Compound & Space group & Functional & Result \\
\hline
CdZn$_{5}$Te$_{6}$ & #156 & PBEsol0 & computed minimum direct band gap 2.642 eV \\
GeBi$_{2}$Se$_{2}$Te$_{2}$ & #119 & DFT-LDA & formation energy -0.11 eV atom⁻¹ \\